Computed values

Calculations on AlScY2O (#123) with DFT-r2SCAN yield a rigidity modulus of 60 GPa and a Young's modulus of 147 GPa.
With DFT-r2SCAN, we obtain for AlSrSi (#187) a rigidity modulus of 43 GPa and a Young's modulus of 103 GPa.